HSE gives Si<sub>2</sub>CSn in Pmm2, no. 25 (pressurized to 1.5 GPa) a calculated band gap E<sub>g</sub> of 0.0 eV.
PBEsol+DMFT predicts that 1:2 ordered perovskite barium nickel niobate (-1.5% [11-20] uniaxial strain) has a calculated band gap E<sub>g</sub> of 2.9 eV.
DFT-LDA gives TiSi<sub>3</sub>O<sub>8</sub> in P2/m, no. 10 ((001)-plane biaxial strain: +1.5%) a calculated band gap E<sub>g</sub> of 1.1 eV.
HSE predicts that PbHg2ZnTe4 in R3m has a calculated band gap E<sub>g</sub> of 0.9 eV.
RS-DDH predicts that LaHI<sub>2</sub> in R3m, no. 160 has a calculated band gap E<sub>g</sub> of 4.2 eV.
HSE gives Ir<sub>4</sub>Hf<sub>8</sub>As<sub>3</sub>P in Cm, no. 8 (at the lattice parameters of Hf<sub>8</sub>Ni<sub>4</sub>As<sub>3</sub>P) a calculated band gap E<sub>g</sub> of 0.0 eV.
When unstrained GaInO3 (β-Ga2O3 type, C2/m) is measured, the band gap is 3.3 eV (approximate). DFT-LDA predicts that GaInO<sub>3</sub> in Cmc2<sub>1</sub>, no. 36 ((010)-plane biaxial strain: +2%) has a calculated band gap E<sub>g</sub> of 1.4 eV.
RS-DDH gives C<sub>20</sub>H<sub>10</sub>N<sub>2</sub> in P-1, no. 2 (pressurized to 2 GPa) a calculated band gap E<sub>g</sub> of 1.9 eV.
HSE predicts that Au<sub>2</sub>Pt<sub>4</sub>Se<sub>3</sub>S<sub>3</sub> in P3m1, no. 156 has a calculated band gap E<sub>g</sub> of 0.0 eV.
HSE gives lithium chromium oxide in C2/m, no. 12 a calculated band gap E<sub>g</sub> of 4.7 eV.
HSE predicts that FeI3 in C2/m has a calculated band gap E<sub>g</sub> of 1.4 eV.
HSE predicts that Pd<sub>4</sub>CoY<sub>5</sub> in P4/mmm, no. 123 (at the lattice parameters of Y<sub>5</sub>CoAg<sub>4</sub>) has a calculated band gap E<sub>g</sub> of 0.0 eV.
PBEsol0 predicts that Zn<sub>2</sub>MgK<sub>3</sub>P<sub>3</sub>O<sub>12</sub> in C2, no. 5 has a calculated band gap E<sub>g</sub> of 6.8 eV.
mTASK predicts that AlRh<sub>2</sub>W in P4/mmm, no. 123 has a calculated band gap E<sub>g</sub> of 0.0 eV.
vdW-DF-cx predicts that Au<sub>4</sub>AgBa<sub>2</sub>Sb<sub>3</sub> in P-4m2, no. 115 has a calculated band gap E<sub>g</sub> of 0.0 eV.
r2SCAN+rVV10 predicts that Hf<sub>2</sub>PbSrO<sub>6</sub> in Imm2, no. 44 ((100)-plane biaxial strain: +1.5%) has a calculated band gap E<sub>g</sub> of 4.0 eV.